WC gives MnHg7S8 (P-4m2) (far pair) a total spin magnetic moment of the cell of 9.926 Bohr magnetons and a highest spin moment of any atom of 4.191 Bohr magnetons.
HSE06@PBE gives a (0 0 1) slab of Y2HfO5 (No. 63) (16.1 Å film) an E_vac − E_CBM of 1.1 eV.
HISS gives the (11-20) surface of BaCdOS (P63mc) (10.4 Å film) a calculated smallest direct gap of 3.653 eV.
r²SCAN+D4 gives the (100) surface of alpha-TeO2 (P41212) (12.1 Å film) an E_vac − E_VBM of 6.0 eV.
PET-OMAD-S (machine-learned potential) gives Ba2TeH2 (I4/mmm) a bulk modulus B of 32 GPa.
TASK predicts that a (11-20) slab of Ga2Al2P3As (No. 156) (9.7 Å film) has an E_vac − E_VBM of 5.8 eV.
r2SCAN meta-GGA predicts that a (1 1 0) slab of SnPtGe (No. 216) (11.0 Å film) has an E_surf of 0.7 J/m2.
HSE06 hybrid DFT predicts that a (110) surface slab of SrCaMgP2 (about 8 Å thick (on the ordered crystal's own axes), with Ba for the outermost Ca) has an E_vac − E_VBM of 2.6 eV.
HSE06 hybrid DFT predicts that a v_{Y}× center (17-fold site) in Y3Ru2Al9 (No. 71) (42-atom cell, from the pure elements) (remark: doubtful: it includes the strain energy of another functional's geometry) has a ΔEf of 4.7 eV.
PET-OMat-S+D3(BJ) (machine-learned potential) predicts that Cd2P3I (No. 15) has a formation energy of -0.3 eV per atom.
DFT (PBEsol) gives a Be_{B} center in InAl2BP4 (No. 38) (1 in 4) a calculated largest gap near EF of 0.509 eV and a calculated electronic gap between occupied and empty levels of 0.000 eV.
r2SCAN meta-GGA gives the (010) surface of IrGaGe2 (Cmcm) (12.8 Å film) an average DOS within approximately ±0.2 eV of the Fermi level of 0.344 states/eV per atom.
r²SCAN+D3(BJ) gives a Cl_{Se}× center in AsSeCl (No. 12) (36-atom cell, from the pure elements) (remark: doubtful: it includes the strain energy of another functional's geometry) a ΔEf of 0.2 eV.
r2SCAN meta-GGA gives a Ru_{i}× center in LaTa2Ru3 (No. 123) (24-atom cell, from the pure elements) a ΔEf of 3.8 eV.
DD-RSH-CAM gives 2H-MoS2 (P63/mmc) a calculated largest gap near EF of 1.519 eV and a calculated electronic gap between occupied and empty levels of 1.519 eV.
MACE-MPA-0 (machine-learned potential) predicts that a (1 0 0) slab of Cs2GeCl5Br (No. 107) (14.7 Å film) has an E_surf of 0.1 J/m2.
HSE03 gives a (0 1 0) slab of HfZr4CN4 (No. 44) (9.1 Å film) (remark: doubtful: it includes the strain energy of another functional's geometry) an E_surf of 1.6 J/m2.
r²SCAN+D3(BJ)+SOC predicts that a Se_{Te}× center (next to 3 Pt) in ZrPt2Se4Te2 (No. 156) (36-atom cell, from the pure elements) (remark: doubtful: it includes the strain energy of another functional's geometry) has a ΔEf of -0.1 eV.
DFT (PBEsol) predicts that AlIn3SbTe3 (No. 71) (remark: doubtful: the cell and its end members may not have kept one structure) has an excess enthalpy over a mechanical mixture of I4/mmm In4SbTe3 and I4/mmm Al4SbTe3 of 15.27 meV/atom.
DFT-LDA predicts that BaMg2Au (No. 63) (remark: doubtful: it includes the strain energy of another functional's geometry) has a formation energy of -0.5 eV per atom.
r2SCAN meta-GGA gives an In_{Au} center (site 2 of 5) in TiAu9 (No. 12) (1 in 27) a lattice parameter a of 9.126 Å, a lattice parameter b of 4.076 Å, a lattice parameter c of 9.366 Å, an average of the 12 shortest interatomic distances from the doping site of 2.933 Å and a per-atom volume change ΔV/V0 of 0.579 %.
HSE06 hybrid DFT predicts that the (100) surface of SrMgPdGe2 (I-4m2) (8.6 Å film) has a calculated energy gap of 0.0 eV.
r2SCAN meta-GGA predicts that a Ru_{Co} center (site 1 of 2) in Sc5Co4Ni (No. 123) (1 in 16) has a lattice parameter a of 3.145 Å, a lattice parameter c of 15.71 Å, an average of the 8 shortest interatomic distances from the doping site of 2.735 Å and a per-atom volume change ΔV/V0 of 0.262 %.
HSE06 hybrid DFT predicts that the (101) surface of MoCuAl4 (P4/mmm) (6.7 Å film) (remark: doubtful: it includes the strain energy of another functional's geometry) has an E_surf of 1.0 J/m2.
EV93 predicts that PtAs (No. 194) has an average DOS within approximately ±0.2 eV of the Fermi level of 0.495 states/eV per atom and an average Fermi velocity of 6.430 10⁵ m/s.
HISS predicts that Cd substituting for Mg in half-Heusler MgNiSb (F-43m) (12.5% Cd) has an average DOS within approximately ±0.4 eV of the Fermi level of 0.338 states/eV per atom.
rVV10 gives Ge7SbSSe6Te (No. 1) (middle pair) (remark: doubtful: the reference from which the result counts may be unsound) a defect pairing energy (negative when pairing is favourable) of -0.140 eV.
HSE06 hybrid DFT gives the (010) surface of CdZn4S5 (Imm2) (9.6 Å film) an avg. NN distance rNN of 2.321 Å, a z_max − z_min of the slab's atomic positions of 7.990 Å and a minimum nearest-neighbour distance of 2.268 Å.
r2SCAN meta-GGA gives a neutral Cu vacancy in ScHf2NiCu2Al3 (Amm2) (36-atom cell) an average DOS within approximately ±0.4 eV of the Fermi level of 0.553 states/eV per atom.
DFT (PBEsol) predicts that a N_{i}× center in ScInAlN3 (No. 156) (48-atom cell, from the pure elements) (remark: doubtful: it includes the strain energy of another functional's geometry) has a ΔEf of 2.4 eV.
r2SCAN meta-GGA gives an Al_{Ni}× center in Hf2NiAl3 (No. 194) (36-atom cell) an average outward movement of the atoms coordinating the defect site of 0.113 Å and a maximum host-atom displacement of 0.119 Å.
DFT-LDA gives CsCuCdSe2 (Cmme) a V/N of 27 Å^3/atom.